DFT results

Task: estimate the r2SCAN result for Co3Cu2Si (space group P2_1/m).
Answer: mass per unit volume 8.34 g/cm³, energy above the lowest-energy combination of other phases 62 meV atom⁻¹, cohesive energy (E_coh) 4.54 eV per atom and total DOS at the Fermi energy 0.52 per eV per atom

Task: estimate the r2SCAN result for V3ON3 (space group I-4) (no spin).
Answer: mass per unit volume 5.27 g/cm³, cohesive energy (E_coh) 5.87 eV per atom and total DOS at the Fermi energy 0.493 per eV per atom

Task: estimate the r2SCAN result for Mg2Ti3Pd17Au6 (space group P4/mmm).
Answer: mass per unit volume 12.21 g/cm³, energy above the lowest-energy combination of other phases 19 meV atom⁻¹, cohesive energy (E_coh) 4.32 eV per atom and total DOS at the Fermi energy 0.48 per eV per atom

Q: What does r²SCAN+rVV10 give for PbTiO4 (space group Pca2_1)?
A: The mass per unit volume is 7.57 g/cm³, the energy above the lowest-energy combination of other phases is 9 meV atom⁻¹ and the cohesive energy (E_coh) is 5.43 eV per atom.

Q: What does r2SCAN give for Ti24N31 (space group C2/m)?
A: The mass per unit volume is 4.50 g/cm³, the energy above the lowest-energy combination of other phases is 58 meV atom⁻¹, the cohesive energy (E_coh) is 6.42 eV per atom and the total DOS at the Fermi energy is 0.23 per eV per atom.

Task: estimate the PBEsol result for Mg2CdF6 (space group P4_2/mnm).
Answer: mass per unit volume 4.12 g/cm³

Q: What does r2SCAN give for Sr6ZrO8 (space group Fm-3m)?
A: The mass per unit volume is 4.74 g/cm³, the energy above the lowest-energy combination of other phases is 19 meV atom⁻¹ and the cohesive energy (E_coh) is 5.77 eV per atom.

Task: estimate the r²SCAN+rVV10 result for Li2Mg5Ti3O5N3F2 (space group P4/mmm).
Answer: mass per unit volume 3.99 g/cm³, energy above the lowest-energy combination of other phases 50 meV atom⁻¹, cohesive energy (E_coh) 5.59 eV per atom and total DOS at the Fermi energy 0.12 per eV per atom

Q: What does r²SCAN+rVV10 give for K3SrY2Sc6Ni6Bi7Se3 (space group R3m)?
A: The mass per unit volume is 6.15 g/cm³, the cohesive energy (E_coh) is 4.33 eV per atom and the total DOS at the Fermi energy is 0.146 per eV per atom.

Q: What does r2SCAN give for zincospiroffite (Zn2Te3O8)?
A: The mass per unit volume is 5.55 g/cm³, the energy above the lowest-energy combination of other phases is -16 meV atom⁻¹ and the cohesive energy (E_coh) is 3.77 eV per atom.

Q: What does r2SCAN give for Sr2ZrTiO6 (space group P2_1/c)?
A: The mass per unit volume is 5.28 g/cm³, the energy above the lowest-energy combination of other phases is 13 meV atom⁻¹ and the cohesive energy (E_coh) is 6.61 eV per atom.

Q: What does r²SCAN+rVV10 give for CsRbSe2 (space group Pmc2_1)?
A: The mass per unit volume is 4.49 g/cm³, the energy above the lowest-energy combination of other phases is 3 meV atom⁻¹ and the cohesive energy (E_coh) is 2.89 eV per atom.